First-principles data

[rev-vdW-DF2] NH2 on Cp-precovered Rh(111) (1.9 Cp/nm²), slab cell with a surface area of 1.57 nm²: smallest bond length between N of the adsorbate and Rh of the surface = 2.07 Å, internal N-H bond length of the adsorbate = 1.02 Å